Within DFT-PBEsol, the (0 0 1) surface of tetragonal CaCo4Sn6 intermetallic (space group I-42m) (9.3 Å thick layer) is found to have a γ_surf of 1.18 J/m2.

Within DFT-r2SCAN, substitutional Ru on the Fe site (Ru_Fe) in tetragonal iron platinum palladium silicide Fe2PtPdSi2 (space group P4mm) (substituted fraction x = 1/8) is found to have a unit-cell edge length a of 3.565 Å, a unit cell dimension c of 6.275 Å, a ⟨d_NN⟩ (dopant site, 8-fold coordination) of 2.500 Å and a relative change in volume per atom of 1.969 %.

The neutral O interstitial (O_i) in monoclinic Hf3Pd4Ge2Si2 (space group C2/m) (33 atoms per supercell) was studied in vdW-DF-C09, where its D(E) averaged from about 0.4 eV below to about 0.4 eV above E_F equals 0.343 states/eV per atom.

Within DFT-PBEsol, tetragonal MgHf2Ir3 intermetallic (space group P4/mmm) is found to have a lowest zone-center optical phonon frequency (negative if imaginary) of 67.94 1/cm.

Within DFT-HSE06, orthorhombic Ti5Re3 intermetallic (space group Pmm2) is found to have a theoretical electronic band gap of 0.00 eV.

BaSn2Te3 (space group Pmc21) was studied in DFT (LDA) (remark: doubtful: it includes the strain energy of another functional's geometry), where its formation energy from the elements equals -0.76 eV per atom.

tetragonal SrCuIn3 intermetallic (space group I4mm) was studied in MACE-MPA-0 (machine-learned potential), where its bulk modulus B_0 equals 44 GPa.

triclinic Mn2FePtNi4Pd4 (space group P1) was studied in DFT-PBEsol, where its cell volume per atom equals 12.8 Å^3/atom.

Within DFT-PBEsol, a (001) slab of SrIrIn2 intermetallic (approx. thickness 8 Å, Ga instead of the outermost In) is found to have a D(E) averaged from about 0.2 eV below to about 0.2 eV above E_F of 0.498 states/eV per atom.

Within DFT-HSE06, cubic silver vanadium selenide Ag3VSe4 (space group P-43m) is found to have a crystal density of 4.704 g/cc, an average nearest-neighbor distance of 2.445 Å, a unit-cell edge length a of 6.247 Å and an average distance between Ag and its 4 nearest neighbours of 2.608 Å.

Within rMS-RPBEl, Ni2BiSbO8 (space group Imm2) is found to have a net spin moment of 0.17 Bohr magnetons per atom.

Substitutional Ga on the Ni site (Ga_Ni) in tetragonal RhCoNiAl intermetallic (space group I-4m2) (substituted fraction x = 1/8) was studied in PBEsol+DMFT (remark: doubtful: the cell's symmetry or starting geometry may have kept it from a lower structure), where its largest persistent d-electron local moment in the paramagnet equals 0.873 Bohr magnetons and its largest equal-time local magnetic moment of any d shell equals 1.572 Bohr magnetons.

monoclinic Sn2GeSiO8 (space group C2) was studied in MACE-MPA-0 (machine-learned potential), where its cell volume per atom equals 18.2 Å^3/atom.

Within DFT-PBEsol, a nanosheet of Pt3TeS5 (remark: doubtful) is found to have a conduction band minimum below the vacuum level of 4.18 eV.

Within BEEF-vdW, substitutional S on the P site (S_P) (9-fold site) in trigonal ytterbium rhodium phosphide YbRh6P4 (space group P3) (substituted fraction x = 1/12) (remark: doubtful: it includes the strain energy of another functional's geometry) is found to have a ΔE_sub of 1.83 eV.

Within r2SCAN+rVV10, a nanosheet of rhombohedral Sn2O3 (tin sesquioxide) (space group R-3) (N = 2 layers) is found to have an average nearest-neighbor distance of 2.079 Å, a height difference Δz between the highest and lowest atoms of 11.30 Å and an average layer spacing d_avg of 6.883 Å.

monoclinic RhTeBr (space group C2/m) was studied in DFT (LDA) (remark: doubtful), where its m_e* equals 0.40 m0.

Within DFT-PBEsol, Pd3Au3Cu2 (space group Immm) is found to have a formation energy from the elements of -0.12 eV per atom.

Within DFT-PBEsol, the (10-10) surface of La2Cu3Si (space group P63/mmc) (9.5 Å film) is found to have a γ_surf of 1.09 J/m2.

Within BLYP, a neutral vacant Al site (Va_Al) (site 3 of 3) in rhombohedral GaAl5PAs5 (space group R3) (24-atom simulation cell, with respect to the elemental phases) (remark: doubtful: it includes the strain energy of another functional's geometry) is found to have an E_f of 3.92 eV.

Substitutional S on the Te site (S_Te) in CdI2-type palladium ditelluride (substituted fraction x = 1/36) was studied in PET-OMat-S (machine-learned potential), where its ΔE_sub equals 0.46 eV.

triclinic Al5InGa2Sb4As4 (space group P1) was studied in DFT-r2SCAN, where its formation energy from the elements equals -0.19 eV per atom.

Within r2SCAN+rVV10, Mg substituting for In in In2MnTeO8 (space group Cmmm) (1 in 4) is found to have a net spin magnetisation per cell of 5 Bohr magnetons and a maximum local spin moment of 2.563 Bohr magnetons.

monoclinic GaAlNSb (space group Cc) was studied in DFT-HSE06, where its cell volume per atom equals 17.8 Å^3/atom.